Crystal, Method, Remark, Energy of O(ads) [eV]
"copper (111) facet at a temperature of 165 °C, a pressure of 10000 Pa and a strain of −1%", VASP (RPBE), counted from water less hydrogen, 1.08
Pd on Ru(0001) at 100 Pa and 250 °C, VASP (RPBE), counted from water less hydrogen, 1.70
Ir3Re/Os(0001) under +0.5% strain at 25 °C and 100 Pa, VASP (RPBE), counted from water less hydrogen, 0.40
"osmium (0001) facet at a temperature of 25 °C, a pressure of 100 Pa and a strain of +2%", RPBE, counted from water less hydrogen, -0.20